Relaxed structures from a DFT study of interstitial Mg at the 90° Shockley partial in Si (Fd-3m)

They can include metastable forms and reference structures, such as a clean host or a free molecule. Learned potentials proposed many of the starting structures, and made any amorphous part.

The defect in the dipole's cell (MgSi576, charge +1, net moment 1 μB), relaxed in r2SCAN:
577
Lattice="18.8433 -18.9121 -0.0004 21.0148 18.9121 -0.0003 0 0 15.3992" pbc="T T T"
Si 16.47 -12.983 0.039
Si 23.088 -12.991 0.042
Si 18.684 -12.197 0.034
Si 25.259 -12.157 0.036
Si 11.936 -9.839 0.028
Si 7.475 -6.653 0.05
Si 9.706 -5.787 0.045
Si 30.79 3.431 0.027
Si 30.726 5.838 0.043
Si 32.968 6.675 0.04
Si 26.254 9.058 0.002
Si 28.493 9.86 0.03
Si 15.17 12.174 0.034
Si 21.755 12.212 0.037
Si 17.346 13.001 0.039
Si 23.97 12.999 0.046
Si 21.017 -16.152 0.095
Si 16.59 -15.341 0.076
Si 9.695 -3.371 0.066
Si 31.788 -2.893 0.118
Si 5.07 -2.748 0.105
Si 35.404 2.756 0.067
Si 8.649 2.898 0.127
Si 4.348 3.569 0.098
Si 17.252 15.352 0.086
Si 23.874 15.358 0.088
Si 19.429 16.161 0.091
Si 37.98 -0.392 0.167
Si 2.49 0.403 0.185
Si 35.734 0.406 0.21
Si 4.745 -0.392 0.256
Si 31.348 -0.604 0.472
Si 9.091 0.62 0.531
Si 28.967 -0.744 1.449
Si 11.358 0.63 1.424
Si 15.736 -0.395 1.692
Si 24.638 0.403 1.708
Si 26.399 -3.601 1.818
Si 13.146 -3.472 1.823
Si 19.892 -3.541 1.83
Si 28.636 -3.007 1.817
Si 15.445 -2.741 1.82
Si 22.126 -2.737 1.823
Si 22.383 -0.387 1.764
Si 17.996 0.397 1.757
Si 18.279 2.746 1.819
Si 24.948 2.743 1.831
Si 11.776 2.912 1.784
Si 27.248 3.488 1.838
Si 13.99 3.598 1.804
Si 20.514 3.553 1.833
Si 14.053 5.936 1.844
Si 15.303 -9.826 1.926
Si 21.946 -9.846 1.917
Si 28.522 -9.795 1.867
Si 17.534 -9.049 1.916
Si 24.141 -9.042 1.909
Si 30.741 -6.785 1.865
Si 17.559 -6.687 1.875
Si 24.154 -6.7 1.871
Si 13.085 -5.853 1.878
Si 19.791 -5.899 1.869
Si 26.359 -5.937 1.851
Mg 29.837 1.569 1.915
Si 20.625 5.911 1.87
Si 27.336 5.871 1.886
Si 16.257 6.707 1.867
Si 22.858 6.703 1.88
Si 9.688 6.801 1.861
Si 16.281 9.051 1.907
Si 22.896 9.066 1.918
Si 11.906 9.81 1.868
Si 25.127 9.848 1.93
Si 18.477 9.856 1.917
Si 17.71 -16.143 2.016
Si 19.905 -15.348 2.013
Si 13.115 -12.984 1.975
Si 19.792 -12.993 1.967
Si 15.343 -12.194 1.961
Si 21.989 -12.199 1.961
Si 10.817 -9.023 1.956
Si 10.827 -6.618 1.958
Si 32.918 -5.975 1.965
Si 6.318 -5.886 1.98
Si 32.863 -3.642 2.035
Si 6.247 -3.513 2.018
Si 34.998 -2.762 2.019
Si 8.467 -2.649 2.027
Si 32.109 2.742 2.044
Si 5.443 2.769 2.034
Si 34.316 3.569 2.004
Si 7.571 3.662 2.039
Si 7.51 5.994 1.967
Si 29.592 6.639 1.96
Si 29.61 9.044 1.958
Si 18.443 12.21 1.959
Si 25.107 12.219 1.966
Si 20.641 13.004 1.967
Si 20.54 15.359 2.011
Si 22.736 16.152 2.02
Si 1.422 -0.4 2.104
Si 39.03 0.41 2.096
Si 34.677 -0.409 2.151
Si 5.81 0.422 2.206
Si 32.402 0.323 2.339
Si 8.089 -0.311 2.39
Si 12.371 -0.304 3.419
Si 27.906 0.247 3.487
Si 25.634 -0.412 3.642
Si 14.663 0.407 3.593
Si 25.397 -2.758 3.742
Si 12.023 -2.646 3.74
Si 19.066 -0.399 3.691
Si 21.317 0.41 3.698
Si 14.995 2.75 3.721
Si 17.216 3.542 3.747
Si 10.775 3.76 3.735
Si 18.64 -9.841 3.847
Si 25.226 -9.825 3.839
Si 20.854 -9.051 3.838
Si 14.172 -9.047 3.848
Si 27.423 -9.05 3.795
Si 14.196 -6.666 3.807
Si 20.876 -6.694 3.799
Si 27.421 -6.73 3.781
Si 29.646 -6.068 3.785
Si 16.451 -5.902 3.795
Si 23.089 -5.895 3.792
Si 29.663 -3.765 3.776
Si 16.546 -3.539 3.751
Si 23.179 -3.541 3.756
Si 18.806 -2.751 3.752
Si 28.313 2.655 3.809
Si 21.595 2.76 3.756
Si 23.856 3.553 3.762
Si 17.321 5.898 3.787
Si 23.962 5.914 3.801
Si 10.781 6.065 3.774
Si 12.999 6.741 3.774
Si 19.535 6.702 3.799
Si 26.216 6.678 3.814
Si 13.003 9.061 3.794
Si 19.569 9.06 3.837
Si 15.198 9.839 3.837
Si 21.784 9.853 3.848
Si 21.015 -16.152 3.947
Si 16.584 -15.344 3.939
Si 16.466 -12.985 3.896
Si 23.087 -12.992 3.893
Si 18.68 -12.2 3.887
Si 25.259 -12.158 3.886
Si 11.931 -9.846 3.88
Si 7.475 -6.653 3.9
Si 9.706 -5.787 3.895
Si 9.695 -3.371 3.916
Si 30.748 3.398 3.941
Si 4.347 3.568 3.948
Si 30.715 5.815 3.894
Si 32.958 6.665 3.899
Si 26.253 9.06 3.851
Si 28.492 9.86 3.883
Si 15.169 12.174 3.884
Si 21.754 12.212 3.887
Si 17.343 13.004 3.889
Si 23.97 12.998 3.896
Si 17.248 15.357 3.941
Si 23.874 15.358 3.938
Si 19.425 16.161 3.943
Si 31.772 -2.852 3.955
Si 5.07 -2.748 3.955
Si 37.956 -0.394 4.025
Si 2.489 0.403 4.037
Si 35.395 2.755 3.968
Si 8.65 2.898 3.977
Si 4.745 -0.392 4.106
Si 35.697 0.397 4.083
Si 31.296 -0.563 4.315
Si 9.092 0.62 4.38
Si 29.036 -0.613 5.306
Si 11.359 0.63 5.274
Si 15.735 -0.395 5.543
Si 22.367 -0.387 5.629
Si 17.994 0.396 5.61
Si 24.612 0.405 5.593
Si 11.776 2.911 5.634
Si 28.521 -9.797 5.718
Si 30.741 -6.794 5.719
Si 17.555 -6.692 5.726
Si 24.159 -6.696 5.721
Si 13.084 -5.854 5.728
Si 19.787 -5.902 5.72
Si 26.365 -5.928 5.702
Si 26.422 -3.591 5.669
Si 13.145 -3.473 5.673
Si 19.887 -3.544 5.683
Si 28.636 -2.899 5.654
Si 15.444 -2.741 5.67
Si 22.12 -2.739 5.679
Si 18.278 2.745 5.67
Si 24.935 2.747 5.689
Si 27.229 3.497 5.746
Si 13.99 3.598 5.654
Si 20.513 3.552 5.685
Si 14.053 5.936 5.694
Si 20.625 5.911 5.72
Si 27.331 5.875 5.737
Si 16.257 6.707 5.717
Si 22.857 6.703 5.732
Si 9.688 6.799 5.711
Si 11.906 9.804 5.72
Si 13.098 -13.015 5.829
Si 19.793 -12.993 5.818
Si 15.325 -12.207 5.813
Si 21.989 -12.198 5.811
Si 15.296 -9.837 5.777
Si 21.948 -9.845 5.768
Si 17.527 -9.055 5.766
Si 10.815 -9.025 5.807
Si 24.143 -9.039 5.759
Si 10.827 -6.62 5.808
Si 32.912 -5.966 5.807
Si 6.318 -5.886 5.83
Si 7.51 5.993 5.817
Si 29.593 6.631 5.816
Si 29.609 9.037 5.808
Si 16.28 9.051 5.756
Si 22.896 9.066 5.768
Si 25.127 9.848 5.781
Si 18.476 9.856 5.766
Si 18.441 12.211 5.808
Si 25.107 12.219 5.815
Si 20.64 13.004 5.817
Si 17.711 -16.143 5.872
Si 19.905 -15.348 5.865
Si 32.851 -3.629 5.872
Si 6.247 -3.514 5.867
Si 34.989 -2.757 5.873
Si 8.467 -2.649 5.877
Si 39.024 0.409 5.946
Si 31.973 2.648 5.888
Si 5.444 2.768 5.883
Si 34.19 3.528 5.861
Si 7.571 3.662 5.889
Si 20.538 15.359 5.862
Si 22.735 16.151 5.87
Si 1.417 -0.401 5.953
Si 34.615 -0.412 6.026
Si 5.811 0.422 6.055
Si 8.09 -0.311 6.239
Si 32.326 0.306 6.2
Si 12.37 -0.304 7.269
Si 28.013 0.308 7.291
Si 14.662 0.406 7.443
Si 19.059 -0.4 7.547
Si 25.724 -0.398 7.469
Si 27.423 -9.05 7.645
Si 20.88 -6.691 7.649
Si 27.423 -6.73 7.629
Si 29.642 -6.053 7.628
Si 16.449 -5.903 7.646
Si 23.094 -5.888 7.641
Si 29.649 -3.748 7.597
Si 16.544 -3.54 7.603
Si 23.192 -3.532 7.604
Si 18.803 -2.752 7.605
Si 25.413 -2.742 7.584
Si 12.023 -2.646 7.59
Si 21.307 0.41 7.559
Si 28.397 2.642 7.618
Si 14.994 2.75 7.571
Si 21.592 2.76 7.61
Si 17.215 3.542 7.598
Si 23.851 3.553 7.621
Si 10.775 3.76 7.584
Si 17.321 5.898 7.637
Si 10.781 6.065 7.624
Si 13 6.74 7.625
Si 19.535 6.702 7.649
Si 13.003 9.06 7.646
Si 16.462 -12.989 7.743
Si 23.088 -12.992 7.742
Si 18.677 -12.201 7.736
Si 25.259 -12.158 7.736
Si 11.931 -9.849 7.73
Si 18.64 -9.842 7.696
Si 25.227 -9.824 7.688
Si 14.17 -9.048 7.697
Si 20.854 -9.049 7.688
Si 7.475 -6.655 7.75
Si 14.196 -6.667 7.657
Si 9.705 -5.788 7.745
Si 30.72 5.795 7.747
Si 23.962 5.914 7.653
Si 26.217 6.679 7.669
Si 32.951 6.665 7.747
Si 19.569 9.06 7.687
Si 26.254 9.06 7.702
Si 15.197 9.843 7.683
Si 21.784 9.853 7.698
Si 28.493 9.858 7.733
Si 15.166 12.179 7.727
Si 21.754 12.212 7.736
Si 17.342 13.004 7.738
Si 23.97 12.998 7.746
Si 21.018 -16.152 7.797
Si 16.563 -15.347 7.783
Si 9.695 -3.372 7.766
Si 31.775 -2.881 7.818
Si 5.07 -2.748 7.804
Si 35.367 2.756 7.797
Si 8.65 2.898 7.826
Si 30.727 3.38 7.767
Si 4.349 3.568 7.798
Si 17.245 15.356 7.79
Si 23.874 15.358 7.787
Si 19.422 16.162 7.792
Si 37.949 -0.393 7.874
Si 2.49 0.403 7.883
Si 35.688 0.4 7.929
Si 4.745 -0.393 7.955
Si 31.32 -0.603 8.205
Si 9.092 0.62 8.23
Si 29.058 -0.617 9.136
Si 11.358 0.63 9.124
Si 15.732 -0.395 9.395
Si 24.659 0.404 9.417
Si 26.368 -5.924 9.549
Si 26.429 -3.586 9.513
Si 13.145 -3.473 9.524
Si 19.893 -3.542 9.532
Si 28.644 -2.899 9.495
Si 15.443 -2.741 9.521
Si 22.129 -2.736 9.525
Si 22.398 -0.387 9.469
Si 17.989 0.397 9.463
Si 18.276 2.746 9.521
Si 24.964 2.748 9.531
Si 11.776 2.911 9.484
Si 27.265 3.483 9.538
Si 13.99 3.597 9.504
Si 20.511 3.554 9.537
Si 14.053 5.935 9.544
Si 15.297 -9.837 9.626
Si 21.949 -9.843 9.617
Si 28.522 -9.796 9.567
Si 17.528 -9.054 9.615
Si 24.144 -9.037 9.608
Si 30.738 -6.784 9.564
Si 17.557 -6.691 9.575
Si 24.162 -6.693 9.57
Si 13.083 -5.854 9.578
Si 19.79 -5.9 9.569
Si 20.625 5.912 9.571
Si 27.338 5.863 9.585
Si 16.257 6.708 9.565
Si 22.857 6.704 9.582
Si 9.688 6.8 9.561
Si 16.28 9.053 9.604
Si 22.896 9.066 9.619
Si 11.904 9.811 9.568
Si 25.128 9.848 9.631
Si 18.476 9.856 9.616
Si 17.706 -16.142 9.713
Si 19.902 -15.348 9.711
Si 13.098 -13.015 9.674
Si 19.793 -12.993 9.666
Si 15.325 -12.207 9.661
Si 21.989 -12.197 9.66
Si 10.815 -9.024 9.656
Si 10.827 -6.62 9.658
Si 32.916 -5.977 9.661
Si 6.318 -5.886 9.679
Si 32.86 -3.647 9.728
Si 6.247 -3.514 9.716
Si 34.991 -2.758 9.724
Si 8.467 -2.649 9.726
Si 31.969 2.656 9.72
Si 5.446 2.769 9.732
Si 34.188 3.526 9.708
Si 7.573 3.662 9.738
Si 7.511 5.994 9.667
Si 29.596 6.63 9.659
Si 29.611 9.035 9.657
Si 18.442 12.21 9.656
Si 25.107 12.219 9.665
Si 20.64 13.004 9.666
Si 20.538 15.359 9.709
Si 22.736 16.151 9.718
Si 1.421 -0.4 9.799
Si 39.029 0.411 9.788
Si 34.629 -0.411 9.881
Si 5.812 0.422 9.903
Si 8.09 -0.311 10.088
Si 32.347 0.318 10.062
Si 12.368 -0.303 11.12
Si 28.046 0.305 11.141
Si 25.748 -0.397 11.311
Si 14.659 0.407 11.294
Si 29.652 -3.742 11.444
Si 25.421 -2.74 11.43
Si 12.022 -2.646 11.44
Si 19.07 -0.399 11.391
Si 21.324 0.41 11.396
Si 28.41 2.645 11.439
Si 14.993 2.75 11.422
Si 17.213 3.544 11.448
Si 10.775 3.759 11.435
Si 18.642 -9.84 11.545
Si 25.228 -9.823 11.538
Si 14.172 -9.046 11.546
Si 20.856 -9.047 11.537
Si 27.424 -9.047 11.494
Si 14.197 -6.666 11.506
Si 20.883 -6.689 11.498
Si 27.425 -6.727 11.477
Si 29.643 -6.048 11.477
Si 16.451 -5.901 11.495
Si 23.098 -5.886 11.49
Si 16.547 -3.539 11.451
Si 23.198 -3.53 11.452
Si 18.807 -2.75 11.452
Si 21.6 2.76 11.456
Si 23.862 3.551 11.457
Si 17.32 5.901 11.487
Si 23.966 5.913 11.501
Si 10.781 6.064 11.474
Si 12.999 6.741 11.473
Si 19.534 6.703 11.499
Si 26.221 6.677 11.511
Si 13.003 9.061 11.493
Si 19.569 9.061 11.536
Si 15.199 9.838 11.535
Si 21.784 9.853 11.548
Si 21.019 -16.151 11.642
Si 16.571 -15.345 11.63
Si 16.466 -12.987 11.59
Si 23.089 -12.991 11.591
Si 18.68 -12.199 11.585
Si 25.26 -12.156 11.585
Si 11.933 -9.846 11.578
Si 7.475 -6.653 11.599
Si 9.705 -5.787 11.594
Si 9.695 -3.371 11.616
Si 35.377 2.758 11.637
Si 30.737 3.383 11.609
Si 4.349 3.569 11.646
Si 30.726 5.797 11.591
Si 32.955 6.668 11.593
Si 26.255 9.058 11.551
Si 28.493 9.86 11.579
Si 15.17 12.172 11.58
Si 21.755 12.213 11.586
Si 17.344 13.002 11.588
Si 23.97 12.998 11.595
Si 17.249 15.353 11.637
Si 23.875 15.358 11.636
Si 19.426 16.161 11.641
Si 31.782 -2.883 11.666
Si 5.071 -2.749 11.654
Si 37.966 -0.392 11.719
Si 2.493 0.404 11.73
Si 8.65 2.898 11.676
Si 4.747 -0.392 11.803
Si 35.715 0.405 11.771
Si 31.348 -0.603 12.058
Si 9.091 0.62 12.08
Si 29.084 -0.611 12.998
Si 11.357 0.63 12.975
Si 15.735 -0.395 13.242
Si 28.648 -2.892 13.346
Si 22.4 -0.386 13.313
Si 17.994 0.398 13.307
Si 24.663 0.401 13.255
Si 11.775 2.911 13.334
Si 27.256 3.492 13.342
Si 28.522 -9.795 13.416
Si 30.741 -6.788 13.409
Si 17.559 -6.69 13.424
Si 24.164 -6.691 13.419
Si 13.085 -5.852 13.426
Si 19.791 -5.899 13.418
Si 26.37 -5.922 13.398
Si 26.433 -3.583 13.362
Si 13.146 -3.472 13.373
Si 19.895 -3.54 13.38
Si 15.445 -2.74 13.369
Si 22.131 -2.736 13.372
Si 18.279 2.747 13.368
Si 24.957 2.745 13.379
Si 13.989 3.598 13.354
Si 20.515 3.553 13.382
Si 14.052 5.937 13.394
Si 20.626 5.912 13.42
Si 27.34 5.871 13.434
Si 16.257 6.708 13.417
Si 22.859 6.703 13.429
Si 9.688 6.8 13.41
Si 11.906 9.808 13.416
Si 13.104 -13.011 13.519
Si 19.796 -12.991 13.514
Si 15.331 -12.204 13.509
Si 21.992 -12.196 13.51
Si 15.299 -9.835 13.474
Si 21.95 -9.842 13.466
Si 17.531 -9.052 13.464
Si 10.817 -9.022 13.503
Si 24.146 -9.035 13.458
Si 10.828 -6.618 13.507
Si 32.919 -5.98 13.512
Si 6.318 -5.886 13.529
Si 31.995 2.645 13.549
Si 34.205 3.531 13.548
Si 7.51 5.993 13.517
Si 29.599 6.638 13.498
Si 29.611 9.042 13.505
Si 16.28 9.052 13.456
Si 22.896 9.066 13.468
Si 25.128 9.847 13.48
Si 18.477 9.856 13.466
Si 18.443 12.209 13.507
Si 25.107 12.218 13.516
Si 20.641 13.003 13.516
Si 17.717 -16.141 13.557
Si 19.91 -15.346 13.559
Si 32.865 -3.648 13.574
Si 6.247 -3.513 13.567
Si 34.998 -2.76 13.571
Si 8.467 -2.649 13.577
Si 1.427 -0.399 13.648
Si 39.04 0.412 13.636
Si 5.444 2.769 13.582
Si 7.571 3.662 13.588
Si 20.541 15.358 13.559
Si 22.738 16.152 13.568
Si 34.66 -0.41 13.716
Si 5.81 0.422 13.754
Si 8.088 -0.311 13.939
Si 32.389 0.313 13.904
Si 12.37 -0.303 14.969
Si 28.026 0.29 14.986
Si 14.662 0.407 15.142
Si 19.068 -0.398 15.237
Si 25.726 -0.392 15.165
Si 21.32 0.409 15.24
Si 27.423 -9.048 15.344
Si 20.883 -6.688 15.347
Si 27.423 -6.727 15.327
Si 29.647 -6.06 15.325
Si 16.452 -5.9 15.344
Si 23.097 -5.886 15.339
Si 29.66 -3.755 15.283
Si 16.547 -3.538 15.3
Si 23.196 -3.529 15.302
Si 18.807 -2.75 15.3
Si 25.419 -2.74 15.277
Si 12.023 -2.646 15.29
Si 28.373 2.671 15.27
Si 14.994 2.75 15.27
Si 21.598 2.759 15.304
Si 17.215 3.542 15.297
Si 23.86 3.552 15.308
Si 10.774 3.76 15.285
Si 17.321 5.899 15.337
Si 10.78 6.065 15.324
Si 12.999 6.742 15.324
Si 19.535 6.702 15.348
Si 13.003 9.062 15.343
Si 18.643 -9.838 15.394
Si 25.227 -9.824 15.387
Si 14.176 -9.043 15.395
Si 20.857 -9.046 15.386
Si 14.198 -6.663 15.356
Si 23.964 5.913 15.35
Si 26.219 6.676 15.362
Si 19.57 9.06 15.387
Si 15.199 9.839 15.386
Si 21.784 9.853 15.397
